Simulation summary

GaSb (space group F-43m) doped with 5.5×10²⁰ cm⁻³ In occupying 3.12% of the Ga sublattice, r2SCAN+rVV10 cell dimensions of the dopant-free crystal, periodic dopants in the neutral charge state, local point group -43m by r²SCAN (remark: not checked against measurements) => mean nearest-neighbor distance of In 2.770 Å, displacement of In from the lattice site 0.00 Å, mean nearest-neighbor distance of the replaced atom in the undoped host 2.643 Å